Calculated properties

the reaction CH3CH2CH3* → CH3CH2CH2* + H* on Cu(111)
functional: harmonic transition-state theory on optB88-vdW//rev-vdW-DF2
remark: the same calculation in rev-vdW-DF2 missed its lab check on barriers
log10 of the forward rate constant in s⁻¹ at 200 °C: -3.4
log10 of the forward rate constant in s⁻¹ at 300 °C: -0.8
log10 of the forward rate constant in s⁻¹ at 400 °C: 1.1
log10 of the reverse rate constant in s⁻¹ at 300 °C, per site at unit coverages: 8.2
log10 of the reactive sticking coefficient at 300 °C: -12.5

reaction Mo((CH3)3CN)2Cl2* + Si* → Mo((CH3)3CN)2Cl* + SiCl* on Mo(110)
functional: harmonic transition-state theory on RPBE//rev-vdW-DF2
lg(kf/s⁻¹) at 200 °C, site-normalised, unit coverages: -2.3
lg(kf/s⁻¹) at 300 °C, site-normalised, unit coverages: 0.2
lg(kf/s⁻¹) at 400 °C, site-normalised, unit coverages: 2.0
log10 of the reverse rate constant in s⁻¹ at 300 °C, per site at unit coverages: 2.7

the reaction (Cp)* → cyclo[CCHCHCHCH]* + H* on Si-terminated C54-TiSi2(111)
functional: harmonic transition-state theory on r2SCAN+rVV10//rev-vdW-DF2
remark: the same calculation in rev-vdW-DF2 missed its lab check on barriers; the surface itself rearranges
log10 of the forward rate constant in s⁻¹ at 200 °C: 3.9
log10 of the forward rate constant in s⁻¹ at 300 °C: 5.6
log10 of the forward rate constant in s⁻¹ at 400 °C: 6.8
log10 of the reverse rate constant in s⁻¹ at 300 °C, per site at unit coverages: 6.3

CHC* dissociation into CH* and C* on the Al/Ir-terminated IrAl(110) surface
functional: harmonic transition-state theory on optB88-vdW//rev-vdW-DF2
remark: the same calculation in rev-vdW-DF2 missed its lab check on barriers
log10 of the forward rate constant in s⁻¹ at 200 °C: -8.7
log10 of the forward rate constant in s⁻¹ at 300 °C: -4.9
log10 of the forward rate constant in s⁻¹ at 400 °C: -2.2
log10 of the reverse rate constant in s⁻¹ at 300 °C, per site at unit coverages: 3.4

the reaction Ni(CH2CHCH)* → Ni* + CH2CHCH* on Ni/Si-terminated NiSi(111)
functional: harmonic transition-state theory on RPBE//rev-vdW-DF2
remark: the saddle has no imaginary mode on a rigid slab
log10 of the forward rate constant in s⁻¹ at 200 °C: 4.9
log10 of the forward rate constant in s⁻¹ at 300 °C: 6.2
log10 of the forward rate constant in s⁻¹ at 400 °C: 7.2
log10 of the reverse rate constant in s⁻¹ at 300 °C, per site at unit coverages: 5.3

CH₃NH(a) → CH₃N(a) + H(a) on the Si-terminated (101̄2) face of NbSi₂
functional: harmonic transition-state theory on RPBE//rev-vdW-DF2
log10 of the forward rate constant in s⁻¹ at 200 °C: 1.6
log10 of the forward rate constant in s⁻¹ at 300 °C: 3.7
log10 of the forward rate constant in s⁻¹ at 400 °C: 5.2
log10 of the reverse rate constant in s⁻¹ at 300 °C, per site at unit coverages: 2.8

the reaction RuCl* + H* → Ru* + HCl* on Ru/Si-terminated CsCl-type RuSi(110)
functional: harmonic transition-state theory on r2SCAN+rVV10//rev-vdW-DF2
remark: the same calculation in rev-vdW-DF2 missed its lab check on barriers
lg(kf/s⁻¹) at 200 °C, site-normalised, unit coverages: -2.4
lg(kf/s⁻¹) at 300 °C, site-normalised, unit coverages: 0.4
lg(kf/s⁻¹) at 400 °C, site-normalised, unit coverages: 2.3
log10 of the reverse rate constant in s⁻¹ at 300 °C, per site at unit coverages: 12.5

the reaction Zn(C2H5)2F* → Zn(C2H5)F* + C2H5* on Ru(0001)
functional: harmonic transition-state theory on r2SCAN+rVV10//rev-vdW-DF2
remark: the same calculation in rev-vdW-DF2 missed its lab check on barriers
log10 of the forward rate constant in s⁻¹ at 200 °C: 11.9
log10 of the forward rate constant in s⁻¹ at 300 °C: 12.1
log10 of the forward rate constant in s⁻¹ at 400 °C: 12.2
log10 of the reverse rate constant in s⁻¹ at 300 °C, per site at unit coverages: 8.5

the reaction MoH2(Cp)* → MoH(Cp)* + H* on Mo/N-terminated β-Mo2N(001)
functional: harmonic transition-state theory on rev-vdW-DF2
remark: this method missed its lab check on barriers
log10 of the forward rate constant in s⁻¹ at 200 °C: 9.3
log10 of the forward rate constant in s⁻¹ at 300 °C: 10.0
log10 of the forward rate constant in s⁻¹ at 400 °C: 10.5
log10 of the reverse rate constant in s⁻¹ at 300 °C, per site at unit coverages: 10.7

the reaction CH2OH* → CHOH* + H* on Al-terminated θ-CuAl2(001)
functional: harmonic transition-state theory on optB88-vdW//rev-vdW-DF2
remark: the same calculation in rev-vdW-DF2 missed its lab check on barriers
log10 of the forward rate constant in s⁻¹ at 200 °C: -2.1
log10 of the forward rate constant in s⁻¹ at 300 °C: 0.5
log10 of the forward rate constant in s⁻¹ at 400 °C: 2.3
log10 of the reverse rate constant in s⁻¹ at 300 °C, per site at unit coverages: -0.5

elementary step CHC* + * → C2* + H* on W(110)
functional: harmonic transition-state theory on optB88-vdW//rev-vdW-DF2
remark: the same calculation in rev-vdW-DF2 missed its lab check on barriers
log10 of the forward rate constant in s⁻¹ at 200 °C: 3.5
log10 of the forward rate constant in s⁻¹ at 300 °C: 5.2
log10 of the forward rate constant in s⁻¹ at 400 °C: 6.4
log10 of the reverse rate constant in s⁻¹ at 300 °C, per site at unit coverages: 3.3

reaction Ti(C2H5)CpCl2* → TiCpCl2* + C2H5* on Al-terminated γ-TiAl(110)
functional: harmonic transition-state theory on RPBE//rev-vdW-DF2
remark: may include the slab's own magnetism; the program warned about an electronic state; the barrier may be far too high, as the path may not begin at the reactant's lowest pose
log10 of the forward rate constant in s⁻¹ at 200 °C: 3.6
log10 of the forward rate constant in s⁻¹ at 300 °C: 5.4
log10 of the forward rate constant in s⁻¹ at 400 °C: 6.6
log10 of the reverse rate constant in s⁻¹ at 300 °C, per site at unit coverages: -3.7

the reaction Al(CH3O)(CH3)* → Al(CH3)* + CH3O* on Al-terminated Al3Ta(110)
functional: harmonic transition-state theory on rev-vdW-DF2
remark: this method missed its lab check on barriers
log10 of the forward rate constant in s⁻¹ at 200 °C: 4.1
log10 of the forward rate constant in s⁻¹ at 300 °C: 5.5
log10 of the forward rate constant in s⁻¹ at 400 °C: 6.5
log10 of the reverse rate constant in s⁻¹ at 300 °C, per site at unit coverages: 10.6

elementary step CH₃NHCH* + * → CH₃NHC* + H* on Ir(111)
functional: harmonic transition-state theory on RPBE//rev-vdW-DF2
log10 of the forward rate constant in s⁻¹ at 200 °C: 6.1
log10 of the forward rate constant in s⁻¹ at 300 °C: 7.4
log10 of the forward rate constant in s⁻¹ at 400 °C: 8.3
log10 of the reverse rate constant in s⁻¹ at 300 °C, per site at unit coverages: 0.7

SiHI(a) → SiI(a) + H(a) on the Si-terminated (111) face of NiSi₂
functional: harmonic transition-state theory on RPBE//rev-vdW-DF2
log10 of the forward rate constant in s⁻¹ at 200 °C: 11.2
log10 of the forward rate constant in s⁻¹ at 300 °C: 11.5
log10 of the forward rate constant in s⁻¹ at 400 °C: 11.7
log10 of the reverse rate constant in s⁻¹ at 300 °C, per site at unit coverages: 9.7

HCO* dissociation to CO* + H* on Si-terminated IrSi(011) (cell axes ordered b < a < c)
functional: harmonic transition-state theory on r2SCAN+rVV10//rev-vdW-DF2
remark: the same calculation in rev-vdW-DF2 missed its lab check on barriers
log10 of the forward rate constant in s⁻¹ at 200 °C: 2.8
log10 of the forward rate constant in s⁻¹ at 300 °C: 4.7
log10 of the forward rate constant in s⁻¹ at 400 °C: 6.1
log10 of the reverse rate constant in s⁻¹ at 300 °C, per site at unit coverages: 2.1